the reaction MoO2Cl2* → MoOCl2* + O* on Si-terminated hexagonal MoSi2(10-11) / optB88-vdW//rev-vdW-DF2 (remark: the same calculation in rev-vdW-DF2 missed its lab check; the barrier may be too low, as DFT didn't follow the whole path) / activation barrier relative to the adsorbed reactant 0.97 eV / E$_{TS}$ − E(gas-phase reactant) -2.35 eV
CH$_{3}$CHCHC* → CH$_{2}$CHCHC* + H* step on the Al-terminated γ-TiAl(110) slab / rev-vdW-DF2 (remark: this method missed its lab check) / activation barrier relative to the adsorbed reactant 1.20 eV
conversion of one adsorbed Si$_{2}$H$_{6}$ to 2 adsorbed SiH$_{3}$ species on Ru/Si-terminated, (110)-oriented RuSi with the CsCl crystal structure / rev-vdW-DF2 (remark: this method missed its lab check; an adsorbate has partly split; it probably has a faster way to split) / activation barrier relative to the adsorbed reactant 0.94 eV
cleavage of chlorine from surface-bound SiH$_{2}$Cl$_{2}$, with SiH$_{2}$Cl and Cl both staying adsorbed, on NbSi$_{2}$(10$\bar{1}$2) terminated by silicon / r2SCAN+rVV10//rev-vdW-DF2 (remark: the same calculation in rev-vdW-DF2 missed its lab check) / activation barrier relative to the adsorbed reactant 0.19 eV / E$_{TS}$ − E(gas-phase reactant) -0.74 eV
Al(C$_{2}$H$_{5}$)$_{2}$F(ads) → Al(C$_{2}$H$_{5}$)$_{2}$(ads) + F(ads) on RhAl(110) with mixed Al/Rh termination / r2SCAN+rVV10//rev-vdW-DF2 (remark: the same calculation in rev-vdW-DF2 missed its lab check) / activation barrier relative to the adsorbed reactant 1.08 eV / E$_{TS}$ − E(gas-phase reactant) -1.15 eV
dissociation of adsorbed Ta(NH$_{2}$)Cl$_{5}$ to adsorbed TaCl$_{5}$ and NH$_{2}$ on N-terminated ε-TaN(10$\bar{1}$1) / RPBE//rev-vdW-DF2 (remark: further bonds break past the saddle) / activation barrier relative to the adsorbed reactant 0.11 eV
the reaction C2H4* → CH2CH* + H* on Ni(111) / rev-vdW-DF2 (remark: this method missed its lab check) / activation barrier relative to the adsorbed reactant 0.60 eV / E$_{TS}$ − E(gas-phase reactant) -0.50 eV
HN(CH$_{3}$)$_{2}$(ads) → N(CH$_{3}$)$_{2}$(ads) + H(ads) on TiN(100) with mixed N/Ti termination / r2SCAN+rVV10//rev-vdW-DF2 (remark: the same calculation in rev-vdW-DF2 missed its lab check) / activation barrier relative to the adsorbed reactant 1.12 eV / E$_{TS}$ − E(gas-phase reactant) -0.03 eV
elementary step *CH$_{3}$Cl → *CH$_{3}$ + *Cl over Sc/Si-terminated ScSi(010) (lattice parameters ordered c < a < b) / optB88-vdW//rev-vdW-DF2 (remark: the same calculation in rev-vdW-DF2 missed its lab check; the program warned about an electronic state) / activation barrier relative to the adsorbed reactant 0.08 eV
reaction NiCp(NO)* → Ni(NO)* + (Cp)* on Ni/Si-terminated NiSi(111) / optB88-vdW//rev-vdW-DF2 (remark: the same calculation in rev-vdW-DF2 missed its lab check; DFT didn't follow the whole path) / activation barrier relative to the adsorbed reactant 1.18 eV / E$_{TS}$ − E(gas-phase reactant) -1.68 eV
the reaction CHC* → C2* + H* on Ru(10-11) / rev-vdW-DF2 (remark: this method missed its lab check) / activation barrier relative to the adsorbed reactant 1.44 eV
the reaction Sc(CH3)Cl2* → ScCl2* + CH3* on Al/Sc-terminated Al3Sc(111) / rev-vdW-DF2 (remark: this method missed its lab check) / activation barrier relative to the adsorbed reactant 0.57 eV
*SiI$_{2}$CH$_{3}$ → *SiICH$_{3}$ + *I over Mo(110) / RPBE//rev-vdW-DF2 (remark: the saddle is mainly another motion than the bond's breaking; a reactant or product has no intact minimum; further bonds break past the saddle) / activation barrier relative to the adsorbed reactant 0.11 eV
H transfer to the surface, BHOC(CF$_{3}$)(CHC(CF$_{3}$)(O))* → BOC(CF$_{3}$)(CHC(CF$_{3}$)(O))* + H*, on Ir(211) / optB88-vdW//rev-vdW-DF2 (remark: the same calculation in rev-vdW-DF2 missed its lab check) / activation barrier relative to the adsorbed reactant 0.56 eV
RhCl(PF$_{3}$)(ads) → RhCl(ads) + PF$_{3}$(ads) on N-covered Rh(111), initial N coverage 6.0 atoms nm⁻², 1.01 nm² cell / optB88-vdW//rev-vdW-DF2 (remark: the same calculation in rev-vdW-DF2 missed its lab check on clean surfaces' barriers; the layer has a lower arrangement that the search missed) / activation barrier relative to the adsorbed reactant 1.17 eV / transition-state destabilisation relative to the clean surface, both energies referenced to the gas (positive = less stable) 1.03 eV
reaction SiCH3* → CH3* + Si* on Si-terminated IrSi(011) (axes b < a < c) / RPBE//rev-vdW-DF2 / activation barrier relative to the adsorbed reactant 1.38 eV
elementary step *TiCl → *Ti + *Cl on the Al-terminated (110) surface of Al$_{3}$Ti / r2SCAN+rVV10//rev-vdW-DF2 (remark: the same calculation in rev-vdW-DF2 missed its lab check) / activation barrier relative to the adsorbed reactant 1.12 eV
cleavage of hydrogen from surface-bound N(CH$_{3}$)$_{2}$, with CH$_{3}$NCH$_{2}$ and H both staying adsorbed, on Mo$_{3}$Si(110) terminated by silicon / r2SCAN+rVV10//rev-vdW-DF2 (remark: the same calculation in rev-vdW-DF2 missed its lab check) / activation barrier relative to the adsorbed reactant 1.01 eV
decomposition of adsorbed SiCl$_{2}$N(CH$_{3}$)$_{2}$ to adsorbed N(CH$_{3}$)$_{2}$ and adsorbed SiCl$_{2}$ on Co/Si-terminated CoSi(100) / optB88-vdW//rev-vdW-DF2 (remark: the same calculation in rev-vdW-DF2 missed its lab check) / activation barrier relative to the adsorbed reactant 0.83 eV
the reaction TiCpCl* → Ti(Cp)* + Cl* on Si-terminated C54-TiSi2(111) / rev-vdW-DF2 (remark: this method missed its lab check) / activation barrier relative to the adsorbed reactant 0.26 eV
reaction AlCpI2* → AlI2* + (Cp)* on Al-terminated Al3Ta(110) / r2SCAN+rVV10//rev-vdW-DF2 (remark: the same calculation in rev-vdW-DF2 missed its lab check) / activation barrier relative to the adsorbed reactant 0.50 eV / E$_{TS}$ − E(gas-phase reactant) -2.08 eV
C$_{2}$H$_{5}$* dissociation into CH$_{3}$* and CH$_{2}$* on Cu(111) / RPBE//rev-vdW-DF2 / activation barrier relative to the adsorbed reactant 1.67 eV
AlHF(ads) → AlH(ads) + F(ads) on CoAl(110) with mixed Al/Co termination / r2SCAN+rVV10//rev-vdW-DF2 (remark: the same calculation in rev-vdW-DF2 missed its lab check; the slab's lower magnetic state isn't used) / activation barrier relative to the adsorbed reactant 1.65 eV
surface reaction SiI$_{3}$OCH(CH$_{2}$N(CH$_{3}$)$_{2}$)(CH$_{3}$)(ads) → SiI$_{2}$OCH(CH$_{2}$N(CH$_{3}$)$_{2}$)(CH$_{3}$)(ads) + I(ads) on NiSi$_{2}$(111) with Si termination / rev-vdW-DF2 (remark: this method missed its lab check) / activation barrier relative to the adsorbed reactant 0.23 eV / E$_{TS}$ − E(gas-phase reactant) -1.14 eV